Calculated properties

crystal, space group, method, remark, energy relative to the composition-weighted average of LaY2Sc3O9 and LaBi2Sc3O9 in their Cm forms [meV/atom]
monoclinic LaYBiSc3O9, Cm, DFT-HSE06, doubtful: it includes the strain energy of another functional's geometry, -1.474